Computed values

When β-NaFeO2-type zinc germanium nitride is calculated with the RPA on formation and cohesion (on PBEsol's orbitals), the atomisation energy per atom within the random phase approximation (RPA) is 3.88 eV per atom and the RPA energy of formation ΔE<sub>f</sub> is -0.29 eV per atom.